DFT results

GGA-PBEsol gives a neutral Cd-on-Ga antisite (Cd_Ga) in spinel cadmium gallate (space group Fd-3m) (28 atoms/cell) (remark: doubtful) a total spin magnetic moment of the cell of 0.350 Bohr magnetons and a maximum site-projected spin moment of 0.074 Bohr magnetons.

r²SCAN predicts that Bi substituting for Ge (site 5 of 5) in SiGe5N8 (space group Pm) (1 in 10) (remark: doubtful: the moment doesn't fit the electron count, so bands are partly filled on this k-mesh) has a total spin magnetic moment of the cell of 0.551 Bohr magnetons and a maximum site-projected spin moment of 0.102 Bohr magnetons.

GGA-PBE predicts that a neutral vacancy on the Ge sublattice (V_Ge) (site 1 of 2) in trigonal Si3Ge2Sn (space group P3m1) (24 atoms/cell) (remark: doubtful) has a total spin magnetic moment of the cell of 0.443 Bohr magnetons and a maximum site-projected spin moment of 0.076 Bohr magnetons.

vdW-DF-cx predicts that Al on the Sn site (Al_Sn) (site 2 of 2) in monoclinic ordered Sn0.5Ge0.25Si0.25O2 (space group Pm) (doped with 25% aluminum) (remark: doubtful) has a total spin magnetic moment of the cell of 0.114 Bohr magnetons and a maximum site-projected spin moment of 0.041 Bohr magnetons.

WC gives a neutral vacancy on the Ga sublattice (V_Ga) in trigonal GaAs (gallium arsenide) (space group P3m1) (36 atoms/cell) (remark: doubtful) a total spin magnetic moment of the cell of 0.200 Bohr magnetons and a maximum site-projected spin moment of 0.044 Bohr magnetons.

GGA-PBE predicts that N substituting for O (6-fold site) in A-type Y2O3 (space group P-3m1) (11.1% N) has a total spin magnetic moment of the cell of 1 Bohr magnetons and a maximum site-projected spin moment of 0.505 Bohr magnetons.

r2SCAN+rVV10 gives Br on the S site (Br_S) (site 2 of 3) in wurtzstannite copper cadmium germanium sulfide (doped with 12.5% bromine) (remark: doubtful) a total spin magnetic moment of the cell of 0.958 Bohr magnetons.

HSE06+D3(BJ) gives N on the C site (N_C) (site 6 of 6) in trigonal TiSiC2 (space group P3m1) (substitution level 1/24) (remark: doubtful) a total spin magnetic moment of the cell of 1 Bohr magnetons.

PBEsol+U predicts that a neutral Ba vacancy (site 1 of 2) in Ba2MnO3 (space group C2/c) (24-atom cell) (remark: not the ground state) has a total spin magnetic moment of the cell of 18 Bohr magnetons and a maximum site-projected spin moment of 4.430 Bohr magnetons.

r2SCAN+D3(BJ) predicts that a neutral vacancy on the Mg sublattice (V_Mg) in cubic Mg3NH3 (space group Pm-3m) (56 atoms/cell) (remark: doubtful) has a total spin magnetic moment of the cell of 2 Bohr magnetons.

GGA-PBEsol predicts that a neutral vacancy on the Mg sublattice (V_Mg) in rhombohedral ordered MgIn0.5Ga1.5O4 (space group R-3m) (28 atoms/cell) has a total spin magnetic moment of the cell of 2 Bohr magnetons and a maximum site-projected spin moment of 0.389 Bohr magnetons.

GGA-PBE gives Pb substituting for Fe in rhombohedral BiFeO3 (space group R3c) (1 in 6) a total spin magnetic moment of the cell of 3.998 Bohr magnetons and a maximum site-projected spin moment of 3.723 Bohr magnetons.